Computed values

chalcopyrite CdSiAs2 in I-42d was studied in PBEsol, where its electron band mass equals 0.05 m0. Within HSE03, AgBC4As4 in P-43m is found to have an electron band mass of 1.75 m0. beta-V2O5 in P21/m (+1% biaxial strain in the (001) plane) was studied in vdW-DF-C09 (remark: doubtful), where its electron band mass equals 1.03 m0. trigonal Al6Te2Se3S in P3m1 (+2% biaxial strain parallel to (0001), zero out-of-plane strain) was studied in PBEsol+D3, where its electron band mass equals 0.45 m0. Within HSE12s, triclinic C16H10HgN4O2 in P-1 is found to have an electron band mass of 0.98 m0. Within PBEsol, orthorhombic ordered In0.4Al0.6P0.2As0.8 in Imm2 is found to have an electron band mass of 0.08 m0. Sc4Sb2Se9 in Cm was studied in rev-vdW-DF2 (remark: doubtful), where its electron band mass equals 0.88 m0. Within MS-B86bl, monoclinic Nb2CaS6 in C2/m is found to have an electron band mass of 1.07 m0. Within r²SCAN, rhombohedral Al4ZnP4S in R3m is found to have an electron band mass of 0.35 m0. C14H4S12 in P-1 (+2.4% biaxial strain in the (010) plane) was studied in LDA, where its electron band mass equals 2.44 m0. cubic CdNaF3 in Pm-3m was studied in LDA, where its electron band mass equals 0.46 m0. trigonal PtMgF6 in P-31c was studied in r²SCAN (remark: doubtful), where its electron band mass equals 2.28 m0. Within PBEsol, rhombohedral ordered Rb1.5KLi0.5P in R-3m is found to have an electron band mass of 0.17 m0. Within HSE06+D3, triclinic C4H8N2O2Se in P-1 (remark: doubtful) is found to have an electron band mass of 3.18 m0. Within r²SCAN, rhombohedral ordered ZnS0.6Se0.4 in R3m is found to have an electron band mass of 0.17 m0. Within LDA, rhombohedral ordered Ba0.5Sr0.5TiO3 in R3m is found to have an electron band mass of 0.75 m0. tetragonal MoBi2O6 in I-42m was studied in PBEsol+SOC, where its electron band mass equals 0.81 m0. orthorhombic SnPb2S3 in Amm2 was studied in PBEsol, where its electron band mass equals 0.25 m0. rhombohedral ordered In0.5Al0.5Sb in R3m (biaxial ε_∥ = -2%, (0001) plane) was studied in mBJ (remark: doubtful), where its electron band mass equals 0.19 m0. orthorhombic Al3BN4 in Imm2 was studied in r²SCAN, where its electron band mass equals 0.44 m0. Within optPBE-vdW, K3AsP2 in C2/c is found to have an electron band mass of 1.84 m0. tetragonal ordered Zr0.75Ti0.25O2 in I-42m (biaxial ε_∥ = +1.6%, (001) plane) was studied in PBEsol (remark: doubtful), where its electron band mass equals 1.40 m0. rhombohedral YLaO3 in R-3 (biaxial ε_∥ = -1.5%, (11-20) plane) was studied in PBEsol, where its electron band mass equals 0.59 m0. Within PBEsol, monoclinic Al2Si2O7 in P2_1/c is found to have an electron band mass of 0.42 m0. Within SCAN+rVV10, tetragonal Be3Cd2Te5 in I-4m2 (remark: doubtful) is found to have an electron band mass of 0.18 m0. Measurements on SiO2 (amorphous) find an electron mass of 0.5 m_e (film, tunnelling effective mass, thermally grown thin oxide, Fowler-Nordheim tunnelling). α-quartz SiO2 in P3_221 (sheared by +1.5% between the [0001] and [11-20] axes) was studied in MVS (remark: doubtful: the differences between the cells may be largely numerical noise or rounding), where its electron band mass equals 0.51 m0. Within LDA, palmierite-type V2Sr3O8 (biaxial ε_∥ = +1.5%, (0001) plane) is found to have an electron band mass of 1.79 m0. Mg3Cd3Se2Te4 in P3m1 was studied in r²SCAN, where its electron band mass equals 0.16 m0. HI3 in P21/m was studied in r2SCAN+D3(BJ) (remark: doubtful), where its electron band mass equals 0.78 m0. Within r²SCAN, monoclinic Bi2CdS4 in C2/m is found to have an electron band mass of 0.30 m0. Sc2TaNbO8 in Pnc2 (at 16 GPa) was studied in PBEsol, where its electron band mass equals 1.08 m0. monoclinic C22H14N2O2S in C2/c (biaxial ε_∥ = +0.8%, (100) plane) was studied in r2SCAN+D4 (remark: doubtful), where its electron band mass equals 3.99 m0.